Ir(MeCp)(cod) adsorbed on Ir(211) precovered with 1.1 (MeCp) per nm², 1.82 nm² cell, cod: 1,5-cyclooctadiene; RPBE//rev-vdW-DF2 (remark: the same calculation in rev-vdW-DF2 missed its lab check on clean surfaces; an adsorbate's ring lies on the surface, and has nearly left its metal; it binds differently on the clean surface); adsorption energy penalty vs. the clean surface (positive = weaker binding) 0.82 eV
gas-phase protolysis MoH2(EtCp)2 + CH3OH → MoH2(CH3O)(EtCp) + EtCpH, EtCpH: 1-ethylcyclopentadiene; transition-state theory with Eckart tunneling on ωB97M-V//ωB97X-D3(BJ) (remark: this method missed its lab check on rates; part of the path wasn't followed, so the barrier may be higher); base-10 logarithm of the high-pressure-limit probability of reaction per collision at 100 °C -29.1; base-10 logarithm of the high-pressure-limit probability of reaction per collision at 200 °C -24.3; base-10 logarithm of the high-pressure-limit probability of reaction per collision at 300 °C -21.2; base-10 logarithm of the high-pressure-limit probability of reaction per collision at 400 °C -18.9